Calculated properties

Task: estimate the HSE result for $\mathrm{V_{Eu}}$ (q = 0) in ClEuMoO$_4$ (C2/m) (28-atom cell).
Answer: calculated gap between filled and empty levels 0.257 eV, net spin moment of the cell 17 μB and largest spin moment on one atom 5.937 μB

Task: estimate the r²SCAN result for $\mathrm{Ga_{V}}$ in indium vanadate (Cmcm) (1 in 6).
Answer: calculated gap between filled and empty levels 1.199 eV

Q: What does r2SCAN+rVV10 give for $\mathrm{Au_{Ni}}$ in rock-salt nickel oxide (6.25% Au) (remark: not the ground state)?
A: The calculated gap between filled and empty levels is 0.000 eV.

Task: estimate the TASK result for AuO$_8$RbS$_2$ (P$\bar{1}$).
Answer: calculated gap between filled and empty levels 2.527 eV

Q: What does N12 give for Pb$_3$S$_4$SeSn$_2$ (C2)?
A: The calculated gap between filled and empty levels is 0.115 eV.

Task: estimate the PBE0 result for $\mathrm{Cl_{O}}$ (1-fold site) in CaO$_8$S$_2$Sr (P$\bar{3}$m1) (1 in 24).
Answer: calculated gap between filled and empty levels 3.154 eV, net spin moment of the cell 1 μB and largest spin moment on one atom 0.259 μB

Task: estimate the HSE result for $\mathrm{S_{N}}$ (site 2 of 8) in InN$_2$Sc (R3m) (1 in 24).
Answer: calculated gap between filled and empty levels 0.000 eV

Task: estimate the WC result for $\mathrm{Ge_{Al}}$ (site 2 of 2) in AlInSb$_2$ (R3m) (1 in 8).
Answer: calculated gap between filled and empty levels 0.000 eV

Task: estimate the HSE12s result for $\mathrm{Ge_{Zn}}$ in ecandrewsite (zinc metatitanate) (1 in 8).
Answer: calculated gap between filled and empty levels 2.760 eV

Task: estimate the B3LYP result for Ba4Sr2O5N (C2/c) (far pair).
Answer: calculated gap between filled and empty levels 2.604 eV, net spin moment of the cell 2 μB and largest spin moment on one atom 0.832 μB

Task: estimate the HSEsol result for Ga5N2P3 (Cm).
Answer: calculated gap between filled and empty levels 0.138 eV

Task: estimate the r²SCAN result for $\mathrm{Ir_{V}}$ in yttrium orthovanadate (I4$_1$/amd) (25% Ir).
Answer: calculated gap between filled and empty levels 0.669 eV